{"formula": "indium gallium zinc oxide (ZnInGaO₄)", "sg": "R3m, #160", "case": "lead replacing zinc, ordered structure, +2 charge state", "xc": "r2SCAN", "separation between the lead atom and each of its 4 nearest oxygen atoms [Å]": 2.08, "Pb–O stretching force constant for the 4 nearest O neighbors [eV/Å²]": 12.2, "Pb–O distance (5th nearest O atom) [Å]": 2.37, "spring constant along the line from lead to the 5th closest oxygen atom [eV/Å²]": 1.6}